When NbCoNiAl (F-43m, No. 216) (at 3 GPa) is calculated with r²SCAN, the volume is 13.0 Å³ per atom.
When CaAg2Ge2 (Fmmm) is calculated with r²SCAN, the density of states within about 0.4 eV of the Fermi level is 0.298 states/eV per atom.